Calculated properties

r²SCAN run on (V_O + 2H) defect near the interface of Si4O5N2 with the Si(001) substrate, distance from interface 1 into the amorphous Si4O5N2: 4.7 Å (remark: one site in one model; one charge is only metastable; the passivant doesn't stay bonded at the defect; the same calculation in HSE06 missed its lab check) finished: defect level (+2/+1) above EV of silicon = -0.15 eV
HSE run on O_i close to the Si(110)–SiO2 boundary, d = 5.7 Å from interface 2 (a-SiO2 side), H_1O_1 neighbour shell at q = 0, H_1Si_1 at q = -2 (remark: one site in one model; the defect moves or rebonds away from this site; not converged with the cell's size; this method missed its lab check) finished: defect level (0/-2) above EV of silicon = 0.69 eV, (0/-2) charge transition level below the CBM of Si = 0.44 eV, (0/-2) charge transition level above the VBM of amorphous SiO2 = 4.28 eV, E_CBM(a-SiO2) − ε(0/-2) = 3.19 eV